Simulation summary

We ran DFT-r2SCAN on TiRe₂FeAl₂ (C2/m) and found that its magnetization M is 0.00 μB per atom.

When Cs₃NdO₃ (C2/m) is calculated with r2SCAN+rVV10 (remark: 4f moments left out), the magnetization M is 0.00 μB per atom.

We ran DFT-r2SCAN on the BaCa₇Mn₁₅BeP₁₆(111) surface (Cm) and found that its γ_surf is 0.66 J m-2.

We ran RPBE on the (0001) surface of Na2PtCuSn2 (P3m1) (remark: relaxed again to a volume 8% larger than its try's) and found that its O adsorption energy (RPBE) is 0.14 eV, its DFT-RPBE CO adsorption energy is -0.69 eV and its RPBE adsorption energy of O relative to that of CO is 0.83 eV.

When the (100) surface of HfMo3C3 (Pm-3m) is calculated with RPBE, the RPBE molecular adsorption energy of N₂ is -0.23 eV.

When CsGaSb₄ (Pnma) is calculated with DFT-r2SCAN, the mass density is 5.25 g/cm3, the ΔE vs. competing phases is -41 meV per atom and the cohesive energy is 2.63 eV atom⁻¹.

When Ta₂FeRu₃Al₂ (P4̄m2) is calculated with DFT-r2SCAN, the ΔH_f is -0.68 eV atom⁻¹.

We ran DFT-r2SCAN on HfFe3Al2 (P-3m1) and found that its ΔH_f is -0.16 eV atom⁻¹.